Calculated properties

Crystal  Functional  R$_s$ [Ω/sq]  Activated dopant concentration at the surface [10¹⁹ cm⁻³]
20 nm of Si with 1×10²¹ cm⁻³ P on 5×10¹⁸ cm⁻³ B, after 0.001 s at 1180 °C  Ours   (PBEsol)  244  35.4